NiZnEu$_2$O$_6$ [P2$_1$/c, monoclinic] by r²SCAN+U → DOS effective mass m$_d$* of the conduction band 7.6 m_e, effective conduction band density of states (300 K) 5.2e+20 cm^-3, energy difference from the first conduction band to the next with the same spin 0.00 eV, E$_{CBM}$(opposite spin) − E$_{CBM}$ 0.99 eV, effective mass of holes 9.4 m_e, hole density-of-states effective mass 12 m_e
VZrKF$_7$ [Pnna, orthorhombic] by r²SCAN+U → DOS effective mass m$_d$* of the conduction band 12 m_e, effective conduction band density of states (300 K) 1e+21 cm^-3, energy difference from the first conduction band to the next with the same spin 0.00 eV, E$_{CBM}$(opposite spin) − E$_{CBM}$ 0.05 eV, hole density-of-states effective mass 40 m_e, effective DOS N$_v$ (T = 300 K) 6.4e+21 cm^-3
Mg$_2$SrO$_3$ [Immm, orthorhombic] by DFT (r2SCAN) → DOS effective mass m$_d$* of the conduction band 0.43 m_e, effective conduction band density of states (300 K) 7.1e+18 cm^-3, spacing of the two lowest CBs 1.64 eV, effective mass of holes 1.1 m_e, hole density-of-states effective mass 1.3 m_e, effective DOS N$_v$ (T = 300 K) 3.6e+19 cm^-3
Ba$_2$CN$_2$Br$_2$ [C2/m, monoclinic] by r²SCAN+rVV10 → DOS effective mass m$_d$* of the conduction band 0.53 m_e, effective conduction band density of states (300 K) 9.8e+18 cm^-3, spacing of the two lowest CBs 0.52 eV, effective mass of holes 10 m_e, hole density-of-states effective mass 19 m_e, effective DOS N$_v$ (T = 300 K) 2e+21 cm^-3
TaLiAs$_2$O$_6$ [C2, monoclinic] by DFT (r2SCAN) → DOS effective mass m$_d$* of the conduction band 8.0 m_e, effective conduction band density of states (300 K) 5.6e+20 cm^-3, spacing of the two lowest CBs 0.00 eV, effective mass of holes 4.0 m_e, hole density-of-states effective mass 6.2 m_e, effective DOS N$_v$ (T = 300 K) 3.9e+20 cm^-3
RbBaVF6 [P3m1] by r²SCAN+U → DOS effective mass m$_d$* of the conduction band 18 m_e, effective conduction band density of states (300 K) 1.9e+21 cm^-3, energy difference from the first conduction band to the next with the same spin 2.16 eV, E$_{CBM}$(opposite spin) − E$_{CBM}$ 1.18 eV, effective mass of holes 21 m_e, hole density-of-states effective mass 16 m_e
C$_{20}$H$_{26}$CuN$_4$O$_8$ [P$\bar{1}$, triclinic] by r²SCAN+rVV10 → DOS effective mass m$_d$* of the conduction band 14 m_e, effective conduction band density of states (300 K) 1.4e+21 cm^-3, energy difference from the first conduction band to the next with the same spin 1.03 eV, effective mass of holes 3.8 m_e, hole density-of-states effective mass 4.6 m_e, effective DOS N$_v$ (T = 300 K) 2.5e+20 cm^-3
K2Li2ThSe4 [C2/m] by r²SCAN+rVV10 → DOS effective mass m$_d$* of the conduction band 2.0 m_e, effective conduction band density of states (300 K) 7.2e+19 cm^-3, spacing of the two lowest CBs 0.81 eV, effective mass of holes 1.8 m_e, hole density-of-states effective mass 5.8 m_e, effective DOS N$_v$ (T = 300 K) 3.5e+20 cm^-3
FeAl$_2$O$_4$ (iron aluminate) [P1, triclinic] by r²SCAN+U → DOS effective mass m$_d$* of the conduction band 2.3 m_e, effective conduction band density of states (300 K) 8.7e+19 cm^-3, energy difference from the first conduction band to the next with the same spin 0.10 eV, E$_{CBM}$(opposite spin) − E$_{CBM}$ 0.01 eV, effective mass of holes 7.9 m_e, hole density-of-states effective mass 3.6 m_e
BaCaAs2 [P-6m2] by r²SCAN+rVV10 → DOS effective mass m$_d$* of the conduction band 0.37 m_e, effective conduction band density of states (300 K) 5.7e+18 cm^-3, spacing of the two lowest CBs 2.30 eV, effective mass of holes 0.75 m_e, hole density-of-states effective mass 1.1 m_e, effective DOS N$_v$ (T = 300 K) 3e+19 cm^-3
Y$_2$PmK$_3$Se$_6$ [C2/m, monoclinic] by r²SCAN+rVV10 → DOS effective mass m$_d$* of the conduction band 1.4 m_e, effective conduction band density of states (300 K) 4.1e+19 cm^-3, spacing of the two lowest CBs 0.36 eV, effective mass of holes 0.72 m_e, hole density-of-states effective mass 1.4 m_e, effective DOS N$_v$ (T = 300 K) 4e+19 cm^-3
VGaCsF$_6$ [P312, trigonal] by r²SCAN+U → DOS effective mass m$_d$* of the conduction band 0.59 m_e, effective conduction band density of states (300 K) 1.1e+19 cm^-3, energy difference from the first conduction band to the next with the same spin 1.41 eV, hole density-of-states effective mass 36 m_e, effective DOS N$_v$ (T = 300 K) 5.5e+21 cm^-3, E(VB) − E(VB−1) in the spin channel of the valence-band maximum 0.00 eV
KH$_3$S$_2$O$_8$ [P2$_1$/c, monoclinic] by DFT (r2SCAN) → DOS effective mass m$_d$* of the conduction band 0.57 m_e, effective conduction band density of states (300 K) 1.1e+19 cm^-3, spacing of the two lowest CBs 0.96 eV, effective mass of holes 23 m_e, hole density-of-states effective mass 17 m_e, effective DOS N$_v$ (T = 300 K) 1.7e+21 cm^-3
PtNi$_2$Cs$_2$Se$_4$ [Fmmm, orthorhombic] by r²SCAN+rVV10 → DOS effective mass m$_d$* of the conduction band 6.0 m_e, effective conduction band density of states (300 K) 3.7e+20 cm^-3, spacing of the two lowest CBs 0.14 eV, effective mass of holes 1.9 m_e, hole density-of-states effective mass 5.0 m_e, effective DOS N$_v$ (T = 300 K) 2.8e+20 cm^-3
Li6WN4 [P42/nmc] by DFT (r2SCAN) → DOS effective mass m$_d$* of the conduction band 2.8 m_e, effective conduction band density of states (300 K) 1.2e+20 cm^-3, spacing of the two lowest CBs 0.04 eV, effective mass of holes 1.7 m_e, hole density-of-states effective mass 2.4 m_e, effective DOS N$_v$ (T = 300 K) 9.4e+19 cm^-3
CaAu2F8 [Pnnm] by DFT (r2SCAN) → DOS effective mass m$_d$* of the conduction band 12 m_e, effective conduction band density of states (300 K) 1e+21 cm^-3, spacing of the two lowest CBs 0.00 eV, effective mass of holes 12 m_e, hole density-of-states effective mass 23 m_e, effective DOS N$_v$ (T = 300 K) 2.7e+21 cm^-3